When H at an O vacancy near the interface of SiO2 with Si-strained Si0.75Ge0.25(001) (z = 0.4 Å into amorphous SiO2, with z = 0 at interface 1) is calculated with TASK (remark: one site in one model; shallow levels aren't counted; its depth differs with its charge), the preferred charge state in the p-type limit (Fermi level at the Si0.75Ge0.25 VBM) is 1 e and the most stable defect charge when the Fermi energy is at the bottom of the Si0.75Ge0.25 conduction band is 0.00 e.
When Co on Si's site near the interface of pseudomorphic Si0.75Ge0.25 on Si(001) (interface 1, 2.1 Å into Si0.75Ge0.25, 4×Si coordination) is calculated with HSE06 hybrid DFT (remark: one site in one model; shallow levels aren't counted), the preferred charge state in the p-type limit (Fermi level at the Si0.75Ge0.25 VBM) is 0.00 e and the most stable defect charge when the Fermi energy is at the bottom of the Si0.75Ge0.25 conduction band is -2 e.